gas-phase dissociation Mo(NtBu)(NMe2)2 → Mo(NMe2)2 + NtBu by r2SCAN-D4//ωB97X-D3(BJ) (remark: not checked against measurements; a ground state's spin is unsure) → bond dissociation energy at 0 K 4.44 eV
the gas-phase dissociation Mo(allyl) → Mo + allyl by ωB97M-V//ωB97X-D3(BJ) (remark: not checked against measurements) → bond dissociation energy at 0 K 1.77 eV
dissociation of gaseous Ir(CO)(PH<sub>3</sub>) into Ir(PH<sub>3</sub>) and CO by ωB97M-V//ωB97X-D3(BJ) (remark: not checked against measurements) → bond dissociation energy at 0 K 2.30 eV
gas-phase C<sub>2</sub>F<sub>5</sub>Br fragmenting into CF<sub>2</sub>BrCF<sub>2</sub> and atomic fluorine, parent molecule: bromopentafluoroethane by CCSD(T)//ωB97X-D3(BJ) (remark: not checked against measurements) → bond dissociation energy at 0 K 5.29 eV